DFT results

We ran DFT-PBEsol on Al3 Au1 Ca1 Ge2 La2 (Amm2) (remark: without LO-TO splitting) and found that its highest zone-center phonon is 283 cm-1.